Formula & Symmetry & System & Method & Formation enthalpy [eV] \\
\hline
Pd$_{2}$SnSe$_{3}$ & P$\bar{3}$ & neutral Pd self-interstitial, 36-atom cell, from the pure elements & rev-vdW-DF2 & -0.30 \\
Rb$_{4}$KI$_{5}$ & Immm & neutral H interstitial, 30-atom cell, from the pure elements & r²SCAN & 2.11 \\